gas-phase reaction MoI4 → MoI3 + I by ωB97M(2)//PBE0-D3(BJ) (remark: not checked against measurements) → ΔH_rxn at 298 K 232.5 kJ mol⁻¹
gas-phase ligand-exchange reaction MoCl4 + SiH3N(CH3)2 → Mo(N(CH3)2)Cl3 + SiH3Cl by PBE0-D3(BJ)//ωB97X-D3(BJ) (remark: not checked against measurements) → heat of reaction ΔH at 298 K -31.5 kJ mol⁻¹
gas-phase ligand exchange Ir(acac)(cod) + AlH3 → IrH(cod) + AlH2(acac), acac: acetylacetonate, cod: 1,5-cyclooctadiene by PBE0-D3(BJ)//ωB97X-D3(BJ) (remark: not checked against measurements) → heat of reaction ΔH at 298 K -66.4 kJ mol⁻¹
gas-phase reaction NbF5 + H2O → NbF4(OH) + HF by r²SCAN-D4//PBE0-D3(BJ) (remark: not checked against measurements) → heat of reaction at 298 K (ΔH, negative if exothermic) 29.6 kJ mol⁻¹
the gas-phase reaction MoOBr3 → MoBr3 + O by ωB97M-V//PBE0-D3(BJ) (remark: not checked against measurements) → ΔH_rxn at 298 K 569.4 kJ mol⁻¹
gas-phase reaction Al(C2H5)2(EtCp) → Al(cyclo[C(CH2)CHCHCHCH])(C2H5)2 + CH3 by r²SCAN-D4//PBE0-D3(BJ) (remark: not checked against measurements) → ΔH_rxn at 298 K 278.7 kJ mol⁻¹
gas-phase reaction MoOCl4 + Si(OH)(OSiH3)3 → MoO(OH)Cl3 + SiCl(OSiH3)3, second reactant: a molecular model of a lone silanol; surface modeled: silica by r²SCAN-D4//ωB97X-D3(BJ) (remark: not checked against measurements) → heat of reaction ΔH at 298 K 16.7 kJ mol⁻¹
gas-phase reaction Al(N(CH3)2)2Cl → Al(N(CH3)2)2 + Cl by PBE0-D3(BJ) (remark: not checked against measurements) → ΔH_rxn at 298 K 496.8 kJ mol⁻¹, Δ_rS(298 K, 1 bar) 137 J/(mol K)